Q: What does DFT (PBEsol) give for the band of the O-H stretch of weakly hydrogen-bonded OH bonded to two Hf (one mode per cell) at the reacting site after the step OH* + aniline → NHPh* + H2O on HfO2(-111) (monoclinic, hydroxylated, terminal OH 2.3/nm², bridging OH 2.3/nm²) (cell covering 1.3 square nanometres) (remark: the product may have lower forms)?
A: The avg. bond length (stretching bonds) is 0.992 Å.

Q: What does DFT (PBEsol) give for the band of the symmetric Si-O stretch of OH bonded to Si (mixed with the bend of OH bonded to Si; motion of the slab's own bonds; one mode per cell) on trimethylsilylated amorphous SiO2 (2.1 OSiMe3 nm⁻², 2.1 OH nm⁻²) (cell covering 1.5 square nanometres) (remark: one small patch, and a learned potential made the glass)?
A: The avg. bond length (stretching bonds) is 1.623 Å.

Q: What does rev-vdW-DF2 give for the band of the Ru-N stretch of NH2 bonded to N and Ru (mixed with the skeletal bend at NH bonded to N and two Ru; one mode per cell) at the reacting site after the step N2H4 → NHNH2* + H* (N2H4 dissociates at a bond to H) on bare Ru(0001) (1.0 nm² cell) (remark: the product may have lower forms)?
A: The avg. bond length (stretching bonds) is 2.173 Å.

Q: What does DFT (PBEsol) give for the band of the symmetric N-H stretch of weakly hydrogen-bonded NH2 bonded to Si (2 modes per cell) at the reacting site after the step Mo(CO)6 → Mo(CO)5* + CO on β-Si3N4(0001) with 6.0 NH2 and 6.0 NH per nm² (1.5 nm² cell) (remark: the product may have lower forms)?
A: The avg. bond length (stretching bonds) is 1.022 Å.

Q: What does DFT (PBEsol) give for the band of the Si-O stretch of OH bonded to Si (4 modes per cell) on Si(100)-(2×1), with one OH and one H on each dimer, and every OH on the same side of the row (1.2 nm² cell)?
A: The avg. bond length (stretching bonds) is 1.677 Å.

Q: What does rev-vdW-DF2 give for the band of the Ge-H stretch of GeH bonded to three Ge (one mode per cell) at the reacting site before the step SiH3CH3(g) → SiH2CH3* + H* (at two bonded surface atoms (bare Ge and bare Ge)) on otherwise hydrogen-terminated Ge(110) surface (cell covering 1.4 square nanometres)?
A: The avg. bond length (stretching bonds) is 1.566 Å.

Task: estimate the rev-vdW-DF2 result for the band of the In-F stretch of F bonded to two In (4 modes per cell) on fluorinated bixbyite In2O3(111), with 10.1 F per nm² (cell covering 1.8 square nanometres) (remark: one of several forms of this termination).
Answer: avg. bond length (stretching bonds) 2.101 Å

Q: What does rev-vdW-DF2 give for the band of the O-H stretch of hydrogen-bonded OH bonded to two Al (2 modes per cell) at the reacting site before the step O-H* + HfCl4 → O-HfCl3* + HCl on (0001)-oriented α-Al2O3 with a hydroxylated surface (15.3 bridging OH sites/nm²) (cell covering 1.4 square nanometres)?
A: The avg. bond length (stretching bonds) is 0.986 Å.

Task: estimate the r2SCAN+rVV10 result for the band of the Al-N stretch of NH2 bonded to Al (mixed with the motion of the slab's own bonds; wag of NH2 bonded to Al; the lower in wavenumber of 2 such; 11 modes per cell) on AlN(0001) with a full mixed monolayer on the first-layer Al atoms (75% NH2, 25% NH3) (cell covering 1.0 square nanometres) (remark: the slab has an unscreened polarization field).
Answer: avg. bond length (stretching bonds) 1.856 Å, longitudinal Cartesian force constant between the bonded atoms 13.0 eV/Å² and relative contribution of the named vibration to the band 52 %